Calculated properties

- diamond cubic Si [Fd-3m], interstitial Fe, charge +1, spin 3/2, about C3v symmetry, nucleus: Si with 4 Si at 2.35 to 2.42 Å and 1 Fe at 2.43 Å, 2.43 Å from the atom with the most spin, mean of 3 alike: HSE06 (remark: the isotropic part lacks core polarization) A_iso(²⁹Si) -1.55 MHz, anisotropic ²⁹Si hyperfine constant b (A∥ = a + 2b) 1.03 MHz